DFT results

PBEsol gives LaPt2GeSi in Pmm2 a ΔEf of -1.08 eV/atom. r²SCAN+rVV10 gives the (001) surface of Ti2NbN3 in I4/mmm, no. 139 (12.8 Å film) a work function of 3.15 eV. PBE gives Ti substituting for Y (site 2 of 2) in cubic Y2O3 in Ia-3 (1 in 16) a total spin magnetic moment of the cell of 1 μ_B and a maximum atom-resolved spin moment of 0.732 μ_B. revPBE predicts that the (110) surface of AgPb in Pm-3m, no. 221 (15.5 Å film) has a density of electronic states g(E) within roughly 0.2 eV on either side of the Fermi level of 0.461 states/eV per atom.